Simulation summary

When Mg<sub>3</sub>CrSe<sub>4</sub> [Pm-3m] is calculated with r2SCAN meta-GGA, the ρ is 4.56 g/cm3, the ΔE vs. competing phases is 21 meV per atom, the cohesive energy is 3.61 eV per atom and the density of states at the Fermi energy is 0.10 per eV per atom.
We ran r2SCAN meta-GGA on Cu<sub>5</sub>Be<sub>3</sub>Zn<sub>2</sub> [P4/mmm] and found that its ρ is 7.38 g/cm3, its ΔE vs. competing phases is 11 meV per atom, its cohesive energy is 3.49 eV per atom and its density of states at the Fermi energy is 0.22 per eV per atom.